First-principles data

GGA-PBEsol run on Li₂Ti₃O₆ [Fddd, no. 70], wavelength: 633, thickness: 10 finished: redness a* = 21, yellowness b* = -11, chroma C* = 24, share of sunlight that a flat surface absorbs = 59 %, transmittance of daylight through a film 10 nm thick = 91 %, width of the hyperbolic range of photon energy = 0.28 eV
GGA-PBEsol run on KTa₃S₆ [P6̄2m, no. 189], wavelength: 555, thickness: 200 finished: redness a* = -2, yellowness b* = -8, chroma C* = 9, share of sunlight that a flat surface absorbs = 73 %, transmittance of daylight through a film 200 nm thick = 28 %, width of the hyperbolic range of photon energy = 0.69 eV
r²SCAN+rVV10 run on Y₃Bi₂Te [Immm, no. 71], wavelength: 1310, thickness: 10 finished: redness a* = -1, yellowness b* = -2, chroma C* = 2, share of sunlight that a flat surface absorbs = 62 %, transmittance of daylight through a film 10 nm thick = 39 %, width of the hyperbolic range of photon energy = 0.00 eV
GGA-PBEsol run on MgHf3N4 [Pm-3m], wavelength: 633, thickness: 10 finished: redness a* = -8, yellowness b* = 67, chroma C* = 68, share of sunlight that a flat surface absorbs = 36 %, transmittance of daylight through a film 10 nm thick = 73 %, width of the hyperbolic range of photon energy = 0.00 eV